DFT results

AgMnSe2 (#164), (11-20) slab, 3.8 Å thick film by CHGNet 0.3.0 (machine-learned potential) -> γ_surf 0.07 J m⁻²
Ni3AgSn3 (#8), (010) slab, 6.1 Å thick film by WC (remark: doubtful: it includes the strain energy of another functional's geometry) -> γ_surf 1.29 J m⁻²